Simulation summary

compound	case	method	remark	result
amorphous SiO2 with 4.1 F per nm²	etch step (*O)SiF3 + HF(g) + H2O(g) → *OH + H2O(g) + SiF4(g) (HF breaking the last Si-O back bond, with H2O as the proton's relay; once the site has reacted with 2 HF), at the Si that starts bonded to F at 1.56, F at 1.57, F at 1.57 and O at 1.60 Å, whose 1.60 Å bond breaks, 1.45 nm² cell	r2SCAN+rVV10	one patch of a glass that a learned potential made; one site of one small amorphous model; the saddle covers only part of the step; the saddle may be that of another motion; the surface is metastable, as it has a lower form	change in zero-point energy from the adsorbed reactant to the transition state 0.01 eV; zero-point energy correction to the TS energy with respect to the isolated reactants 0.20 eV
fluorinated bixbyite Y2O3(111), with 3.1 F per nm²	ligand transfer F* + Al(CH3)3 → CH3* + AlF(CH3)2, which hands CH3 to a top Y atom (originally bonded to 3 O and 3 F), 1.94 nm² cell	r2SCAN+rVV10	the reagent may bind far more strongly at the surface's O; the saddle may be that of another motion	ZPVE correction to the activation barrier from the adsorbed state 0.00 eV